First-principles data

We ran PET-OMAD-S (machine-learned potential) on C2N3Nb2W3 (space group P3m1) and found that its compression modulus is 334 GPa.